Simulation summary

The (100) surface of Ti3SnC (P4/mbm) (11.8 Å film) was studied in DFT (r2SCAN), where its vacuum work function equals 2.85 eV.
C at the N position (C_N) (next to 6 Al) in trigonal YSc2Al3N6 (P-3m1) (substitution level 1/24) was studied in DFT-PBEsol (remark: doubtful), where its largest on-site spin moment equals 0.381 μB.